Calculated properties

[RPBE] O at the Σ7 (321)[-111] symmetric tilt grain boundary in bcc W, one solute atom per 0.94 nm² (remark: the same calculation in r2SCAN missed its lab check): segregation energy from interstitial solution in bulk tungsten to the energetically most favourable site (negative if bound) = -2.84 eV